DFT results

Calculations on the reaction Ge-Ge + H2 → Ge-H + H-Ge of one molecule with one Ge-Ge bond in amorphous GeSe (at one 2.55 Å bond picked as typical, with the attacked Ge bonded to 2 Se and 2 Ge, and the leaving Ge to 3 Se and 1 Ge at angles of 105°, 115° and 132° to the bond) with PBE0-D3(BJ) on r²SCAN+rVV10 geometries (remark: not checked against measurements; a learned potential made the glass; includes a lasting rearrangement of the glass) yield an energy of the pre-reaction complex relative to the gas-phase molecule and the bare glass of 0.37 eV. With rev-vdW-DF2 on r²SCAN+rVV10 geometries, we obtain for the reaction Si-N + HCl → Si-Cl + H-N of one molecule with one Si-N bond in hydrogenated amorphous silicon carbonitride (SiCN:H) with 21% H (modelled as Si46N32C26H28) (at one 1.71 Å bond picked for a low transition state and as typical, with the attacked Si bonded to 1 H and 3 N, and the leaving N to 1 H and 2 Si at angles of 92° and 131° to the bond) (remark: not checked against measurements; the glass is a bond-switching model; this glass's gap and easiest reactions may be those of defects) an energy of the pre-reaction complex relative to the gas-phase molecule and the bare glass of -0.59 eV.